Calculated properties

transition state of the gas-phase protolysis WO2Cl2 + CH3C(O)OH → WO2(CH3C(O)O)Cl + HCl, singlet pathway by ωB97X-D3(BJ) -> bond-breaking W···Cl distance 2.94 angstrom, Mayer bond order for the W-Cl bond being cleaved 0.26, bond-breaking H···O distance 1.80 angstrom, Mayer bond order for the H-O bond being cleaved 0.07, d(W–O) of the forming bond 1.95 angstrom, Mayer bond index for the forming W-O bond 0.83
the transition state of the gas-phase protolysis WCl6 + CH3C(O)OH → W(CH3C(O)O)Cl5 + HCl, singlet path by ωB97X-D3(BJ) -> bond-breaking W···Cl distance 2.92 angstrom, Mayer bond order for the W-Cl bond being cleaved 0.42, bond-breaking H···O distance 1.45 angstrom, Mayer bond order for the H-O bond being cleaved 0.22, d(W–O) of the forming bond 1.95 angstrom, Mayer bond index for the forming W-O bond 0.85
the reactant complex of the gas-phase protolysis WOCl4 + CH3CH2OH → WO(CH3CH2O)Cl3 + HCl, singlet by ωB97X-D3(BJ) -> W–Cl separation for the bond that undergoes scission in the reaction 2.32 angstrom, Mayer bond order (MBO) of the W–Cl bond cleaved during the reaction 1.02, H–O separation for the bond that undergoes scission in the reaction 0.97 angstrom, Mayer bond order (MBO) of the H–O bond cleaved during the reaction 0.93, separation of the tungsten and oxygen atoms between which the reaction forms a bond 2.37 angstrom, Mayer bond order (MBO) of the W–O bond created during the reaction 0.26
an intermediate of the gas-phase abstraction WO2Cl2 + GeH3 → WO2Cl + GeH3Cl, doublet, with both the old and the new bonds, off the path by ωB97X-D3(BJ) -> W–Cl separation for the bond that undergoes scission in the reaction 2.50 angstrom, Mayer bond order (MBO) of the W–Cl bond cleaved during the reaction 0.47, separation of the germanium and chlorine atoms between which the reaction forms a bond 2.25 angstrom, Mayer bond order (MBO) of the Ge–Cl bond created during the reaction 0.73
gas-phase reaction WCl5 + cyclo[OSiH2OSiH2OSiH2OSiH2] → W(OSiH2OSiH2OSiH2OSiH2Cl)Cl4, second reactant: a molecular model of a siloxane ring of four Si; surface modeled: silica by ωB97X-D3(BJ) -> reacting W-Cl bond length in reactant 1 2.30 angstrom, Mayer's bond order for the reacting tungsten-chlorine bond in the first-listed reactant 1.10, Hirshfeld atomic charge on tungsten in reactant 1 0.51 e, d(Si–O) of the reacting bond in the second reactant 1.63 angstrom, Mayer bond order (MBO) of the reactive Si–O bond in the second reactant 1.12, q(Si) (Hirshfeld, reacting atom of reactant 2) 0.5 e